Computed values

CH$_3$/CN-functionalized Ge(111) surface (coverages of ⅔ and ⅓, respectively) at a strain of +1%
functional: DFT-HSE06
ionization potential: 5.57 eV

fluorine-terminated (111) diamond surface strained by −1.5%
functional: our DFT code (r2SCAN)
ionization potential: 7.95 eV
χ: 3.55 eV

(H + As)/Si(111) at coverages θ_H = 2/3 and θ_As = 1/3
functional: VASP (HSE06)
ionization potential: 5.20 eV
χ: 4.03 eV

Si(111) with mixed Cl/H/SiH$_3$ termination (1/3 ML each) under −2% strain
functional: VASP (HSE06)
ionization potential: 5.16 eV
χ: 4.21 eV

⅓ Br + ⅓ Cl + ⅓ NC on Si(111)
functional: our DFT code (r2SCAN)
ionization potential: 6.74 eV
χ: 5.98 eV

CH$_3$/H/N-terminated 3C-SiC(111) (C face, θ = 1/3 each, ε = −0.5%)
functional: our DFT code (r2SCAN)
ionization potential: 4.75 eV
χ: 3.07 eV

⅔ P + ⅓ CF3 on Si(111) at +3% strain
functional: DFT-HSE06
ionization potential: 6.43 eV
χ: 5.51 eV

P/CN-modified Ge(111) (θ_P = 2/3, θ_CN = 1/3)
functional: VASP (HSE06)
ionization potential: 7.13 eV
χ: 6.37 eV

Si-terminated 3C-SiC(111) surface functionalized with ⅔ CN and ⅓ Sb
functional: our DFT code (r2SCAN)
ionization potential: 9.37 eV
χ: 7.66 eV